First-principles data

Q: What does r2SCAN+U give for FeCrIrO6 in P-31c?
A: The Drude plasma energy ħΩ_p is 0.67 eV, the Fermi velocity v_F (rms) is 1.39 ×10⁵ m/s, the interconnect figure of merit ρλ is 163 ×10⁻¹⁶ Ω m², the minimum plasma frequency is 0.52 eV, the maximum plasma energy ħω_p is 0.73 eV and the electrical resistivity times electron mean free path (ρ·λ) for transport along the best axis is 141 ×10⁻¹⁶ Ω m².